Calculated properties

orthorhombic intermetallic WMoRu4Ir2 [Amm2] / GGA-PBEsol / cell volume per atom: 13.9 A^3/atom